DFT results

HSE06, as a correction to r2SCAN+rVV10 predicts that the TlNdTe4(100) surface (space group P4/nbm) (remark: 4f levels left out) has an ionisation energy by HSE06 of 4.52 eV and an electron affinity by HSE06 of 3.97 eV.
HSE06, as a correction to r2SCAN+rVV10 predicts that the (001) surface of Sr2CuTeO6 (space group I4/m) (against: InP) has an ionisation energy by HSE06 of 4.59 eV and an electron affinity by HSE06 of 1.47 eV.
HSE06, as a correction to r2SCAN+rVV10 predicts that the (001) surface of FeSb3O7 (space group P21) (remark: a learned potential puts a cut that couldn't be used 0.06 J/m² lower) has an ionisation energy by HSE06 of 5.33 eV and an electron affinity by HSE06 at the most stable face of 2.77 eV.
HSE06, as a correction to r2SCAN+U+rVV10 gives the trirutile NiTa2O6(110) surface an ionisation energy by HSE06 of 8.77 eV and an electron affinity by HSE06 at the most stable face of 4.32 eV.
HSE06, as a correction to r2SCAN+rVV10 predicts that the BiS2(010) surface (space group C2/m) has an ionisation energy by HSE06 of 5.52 eV and an electron affinity by HSE06 of 3.91 eV.
HSE06, as a correction to r2SCAN+rVV10 gives the ZnIn2SiAs4(110) surface (space group I-42m) (remark: from the mean of two faces 0.3 eV apart) an ionisation energy by HSE06 of 5.33 eV and an electron affinity by HSE06 at the most stable face of 4.16 eV.
HSE06, as a correction to r2SCAN+rVV10 predicts that the (0001) surface of Cs2SnAs2Se6 (space group P-3) has an ionisation energy by HSE06 of 4.02 eV and an electron affinity by HSE06 of 3.04 eV.
HSE06, as a correction to r2SCAN+rVV10 gives the ScP5(100) surface (space group P21/m) (against: InP) an ionisation energy by HSE06 of 5.47 eV and an electron affinity by HSE06 of 4.77 eV.
HSE06, as a correction to r2SCAN+rVV10 gives the β-TeO2(001) surface an ionisation energy by HSE06 of 6.34 eV and an electron affinity by HSE06 at the most stable face of 3.00 eV.
HSE06, as a correction to r2SCAN+rVV10 predicts that the Ga2SnTe(110) surface (space group I-42d) has an ionisation energy by HSE06 of 4.68 eV and an electron affinity by HSE06 at the most stable face of 3.80 eV.
HSE06, as a correction to r2SCAN+rVV10 gives the low-temperature Li3AsO4(010) surface an ionisation energy by HSE06 of 7.71 eV and an electron affinity by HSE06 at the most stable face of 1.16 eV.
HSE06, as a correction to r2SCAN+rVV10 gives the CuBeGaSe3(010) surface (space group Cm) an ionisation energy by HSE06 of 5.35 eV and an electron affinity by HSE06 at the most stable face of 3.37 eV.
HSE06, as a correction to r2SCAN+U+rVV10 gives the Hg2NiTeO6(0001) surface (space group R-3) (remark: about 1.0 eV more on a face of like energy) an ionisation energy by HSE06 of 6.84 eV and an electron affinity by HSE06 at the most stable face of 4.97 eV.
HSE06, as a correction to r2SCAN+rVV10 predicts that the (010) surface of Ta3O6N (space group Cm) has an ionisation energy by HSE06 of 7.60 eV and an electron affinity by HSE06 of 4.24 eV.
HSE06, as a correction to r2SCAN+rVV10 predicts that the Sc2Ge2O7(100) surface (space group Fd-3m) (remark: a learned potential puts a cut that couldn't be used 0.37 J/m² lower) has an ionisation energy by HSE06 of 8.65 eV and an electron affinity by HSE06 of 3.02 eV.
HSE06, as a correction to r2SCAN predicts that the ZrSnO4(111) surface (space group P2/c) (against: InP) (remark: about 0.4 eV less on a face of like energy) has an ionisation energy by HSE06 of 8.47 eV and an electron affinity by HSE06 of 3.23 eV.
HSE06, as a correction to r2SCAN+rVV10 predicts that the CaZrGeO5(110) surface (space group P-1) has an ionisation energy by HSE06 of 8.15 eV and an electron affinity by HSE06 at the most stable face of 2.45 eV.
HSE06, as a correction to r2SCAN+rVV10 gives the (001) surface of AgAl3As2Te2 (space group P-4m2) an ionisation energy by HSE06 of 4.62 eV and an electron affinity by HSE06 at the most stable face of 3.15 eV.
HSE06, as a correction to r2SCAN+rVV10 gives the (11-2) surface of Ag2HgGeTe3Se (space group Cm) an ionisation energy by HSE06 of 5.26 eV and an electron affinity by HSE06 of 4.65 eV.
HSE06, as a correction to r2SCAN gives the (100) surface plane of two-layer pseudowollastonite (CaSiO3) (against: GaN) an ionisation energy by HSE06 of 7.07 eV and an electron affinity by HSE06 of 0.53 eV.
HSE06, as a correction to r2SCAN+rVV10 gives the (10-1) surface of K2NaBP2 (space group C2/m) (remark: about 0.6 eV less on a face of like energy) an ionisation energy by HSE06 of 3.50 eV and an electron affinity by HSE06 of 0.92 eV.
HSE06, as a correction to r2SCAN gives the (100) surface of Sr3Al2O6 (space group I4/mmm) an ionisation energy by HSE06 of 4.67 eV and an electron affinity by HSE06 of 0.99 eV.
HSE06, as a correction to r2SCAN+rVV10 gives the CoAl2O4 spinel(100) surface an ionisation energy by HSE06 of 5.47 eV and an electron affinity by HSE06 at the most stable face of 0.38 eV.
HSE06, as a correction to r2SCAN+rVV10 gives the SrAlSiN3(001) surface (space group P21) (remark: about 0.3 eV more on a face of like energy) an ionisation energy by HSE06 of 3.62 eV and an electron affinity by HSE06 at the most stable face of -1.01 eV.